Computed values

| formula | space group | case | theory | result |
|---|---|---|---|---|
| BiPtTe | No. 31 | +1.6% uniaxial strain parallel to [001] | MS2 | mean density of states in a window of roughly ±0.2 eV centred on E_F 0.533 states/eV per atom |
| NbTiVSi6 | Fmm2 | - | N12 | average volume per atom 13.7 Å³/atom |
| Cs2NbOF5 | I4mm | - | r2SCAN+D3(BJ)-ATM | theoretical E_g 5.03 eV |
| BiCa | No. 194 | -1.6% (0001) biaxial strain | r²SCAN | mean density of states in a window of roughly ±0.2 eV centred on E_F 0.335 states/eV per atom; mean carrier speed at the Fermi energy 8.022 10⁵ m/s; average in-plane stress (tensile positive) -1.431 GPa |
| CoNiZn2 | No. 123 | - | HSE | formation energy from the elements 0.05 eV atom⁻¹ |
| 2H-NbSe2 | P63/mmc | +3% shear strain between [1-100] and [0001] | SCAN+rVV10 | mean density of states in a window of roughly ±0.2 eV centred on E_F 0.913 states/eV per atom; E(ε) − E(0) 0.416 meV/atom; shear stress 0.208 GPa |
| Ag2BaP2Sr | No. 164 | -2.4% (0001) biaxial strain | r²SCAN | unit-cell parameter a 4.348 angstrom; lattice constant c 8.773 angstrom; density ρ 5.811 g cm⁻³; ⟨d_NN⟩ 2.782 angstrom; shortest bond length from Ba to its first coordination sphere 3.396 angstrom; d_max from Ba to its first coordination shell 3.415 angstrom |
| CdGeSe4Zn | No. 82 | - | r²SCAN | density ρ 5.057 g cm⁻³; ⟨d_NN⟩ 2.424 angstrom; unit-cell parameter a 5.958 angstrom; lattice constant c 10.48 angstrom; mean Cd–neighbor distance (4 nearest neighbors) 2.657 angstrom; mean Zn–neighbor distance (4 nearest neighbors) 2.460 angstrom |